Formula	Symmetry	Case	Method	Median MFP of heat-carrying phonons [nm]	Median heat-carrier speed [km s⁻¹]	Median relaxation time of heat-carrying phonons [ps]
BaV2SiO8	P-3	at 300 K	r²SCAN	3.1	2.6	1.2